Computed values

Formula & System & Method & Remark & Energy required to remove the F atom to a free neutral atom at fixed defect charge 0 [eV] & Energy required to remove the F atom to a free neutral atom at fixed defect charge -1 [eV] \\
\hline
N dangling bond (two Si back-bonds) carrying added F in the interface region of Si3N4 on polar Al0.25Ga0.75N & interface 2 between Al0.25Ga0.75N (N face, (000-1)) and amorphous Si3N4, 1.8 Å into the Si3N4 & hybrid DFT (HSE06) & one site in one model; the site was built around H, so may be tight; a lower structure may be missing; a nearby site is lower; a lower state of another sort isn't counted; not checked against measurements & 2.21 & -0.16 \\